First-principles data

fragmentation of adsorbed WCl$_{5}$ into adsorbed WCl$_{4}$ and one chlorine adatom on the Si-terminated (112) face of tetragonal WSi$_{2}$ with silicon predeposited at an areal density of 14.5 atoms/nm², 1.24 nm² cell by RPBE//rev-vdW-DF2 (remark: the surface itself rearranges; an adsorbed state may be short-lived; the search may have missed a lower arrangement of the layer) → reverse activation barrier from the separately adsorbed products 1.18 eV
conversion of surface-bound SiH$_{4}$ to surface-bound SiH$_{3}$ and one H adatom on Ru(0001) with acac preadsorbed at an areal density of 1.9 nm⁻², 1.59 nm² cell, acac: acetylacetonate by optB88-vdW//rev-vdW-DF2 (remark: the same calculation in rev-vdW-DF2 missed its lab check on clean surfaces' barriers; a bond is so stretched that an adsorbate may be little more than its pieces) → reverse activation barrier from the separately adsorbed products 0.37 eV
SiH$_{4}$* dissociation to SiH$_{3}$* + H* on O/Mo(110) with 10.7 O atoms/nm², 1.12 nm² cell by optB88-vdW//rev-vdW-DF2 (remark: the same calculation in rev-vdW-DF2 missed its lab check on clean surfaces' barriers; the layer rearranges into a lower form than its reference; the layer rearranges into a higher form than its reference, and a lower one may exist; an adsorbed state may be short-lived; the layer has a lower arrangement that the search missed) → reverse activation barrier from the separately adsorbed products 1.25 eV
the reaction CoCp(CO)2* → Co(cyclo[CCHCHCHCH])(CO)2* + H* on Si-terminated CoSi2(111) precovered with 1.3 Co(Cp) per nm², 1.49 nm² cell by r2SCAN+rVV10//rev-vdW-DF2 (remark: the same calculation in rev-vdW-DF2 missed its lab check on clean surfaces' barriers) → reverse activation barrier from the separately adsorbed products 0.99 eV, energy of the transition state relative to the gas-phase reactant -0.70 eV
CO$_{2}$* → CO* + O* on Rh(211) precovered with 15.0 O/nm², 1.07 nm² cell by optB88-vdW//rev-vdW-DF2 (remark: the same calculation in rev-vdW-DF2 missed its lab check on clean surfaces' barriers; an adsorbed state may be short-lived; the barrier may be too high, as the path starts above the reactants' lowest state; the layer rearranges into a higher form than its reference, and a lower one may exist; the search may have missed a lower arrangement of the layer) → reverse activation barrier from the separately adsorbed products 0.57 eV
reaction SiH4* + Cl* → SiH3* + HCl* on Co/Si-terminated CoSi(100) precovered with 8.5 Cl per nm², 1.17 nm² cell by rev-vdW-DF2 (remark: this method missed its lab check on clean surfaces' barriers; the surface itself rearranges; the barrier may be too high, as the path starts above the reactants' lowest state; the layer rearranges into a higher form than its reference, and a lower one may exist) → reverse activation barrier from the separately adsorbed products 2.16 eV
conversion of surface-bound Si$_{2}$H$_{6}$ to surface-bound SiH$_{3}$SiH$_{2}$ and one H adatom on Ir(111) with acac preadsorbed at an areal density of 3.1 nm⁻², 1.61 nm² cell, acac: acetylacetonate by optB88-vdW//rev-vdW-DF2 (remark: the same calculation in rev-vdW-DF2 missed its lab check on clean surfaces' barriers; the layer rearranges into a lower form than its reference; the layer rearranges into a higher form than its reference, and a lower one may exist; the layer has a lower arrangement that the search missed; the barrier may be too high, as the path starts above the reactants' lowest state; the search may have missed a lower arrangement of the layer; the saddle is mainly another motion than the bond's breaking) → reverse activation barrier from the separately adsorbed products 1.79 eV
reaction SiH4* → SiH3* + H* on Si-terminated tetragonal MoSi2(112) precovered with 4.0 N(CH3)2 per nm², 1.24 nm² cell by rev-vdW-DF2 (remark: this method missed its lab check on clean surfaces' barriers; an adsorbed state may be short-lived; the saddle has no imaginary mode on a rigid slab) → reverse activation barrier from the separately adsorbed products 1.35 eV
the reaction Al(Me-amd)* → Al* + Me-amd* on Al-terminated θ-CuAl2(001) precovered with 10.9 Al per nm², 1.46 nm² cell, Me-amd: N,N'-dimethylacetamidinate by optB88-vdW//rev-vdW-DF2 (remark: the same calculation in rev-vdW-DF2 missed its lab check on clean surfaces' barriers; an adsorbed state may be short-lived; the saddle has no imaginary mode on a rigid slab; the surface itself rearranges) → reverse activation barrier from the separately adsorbed products 0.76 eV
surface reaction Si$_{3}$H$_{8}$(ad) → SiH$_{3}$SiHSiH$_{3}$(ad) + H(ad) on the Si termination of C54-TiSi$_{2}$(111) in the presence of 10.3 preadsorbed Cl atoms per nm², 1.36 nm² cell by RPBE//rev-vdW-DF2 (remark: the surface itself rearranges; the layer rearranges into a lower form than its reference; an adsorbed state may be short-lived; the layer rearranges into a higher form than its reference, and a lower one may exist; the layer has a lower arrangement that the search missed; counts from the reactant's rearranged layer; the top may be too high, as its layer is in a higher form than the reactant's; may include a further rebuilding of the surface) → reverse activation barrier from the separately adsorbed products 2.10 eV
surface reaction SiH$_{3}$Cl(ads) → SiH$_{2}$Cl(ads) + H(ads) on Ni/Si-terminated NiSi(111) with 2.6 Si adatoms per nm², 1.16 nm² cell by RPBE//rev-vdW-DF2 → reverse activation barrier from the separately adsorbed products 1.21 eV, energy of the transition state relative to the gas-phase reactant 0.66 eV
the reaction Ni(Me-amd)2* → Ni(Me-amd)* + Me-amd* on Al/Ni-terminated NiAl(110) precovered with 4.9 CN per nm², 1.64 nm² cell, Me-amd: N,N'-dimethylacetamidinate by RPBE//rev-vdW-DF2 (remark: the saddle has no imaginary mode on a rigid slab; the barrier may be too low, as DFT didn't follow the whole path) → reverse activation barrier from the separately adsorbed products 1.58 eV, energy of the transition state relative to the gas-phase reactant -0.13 eV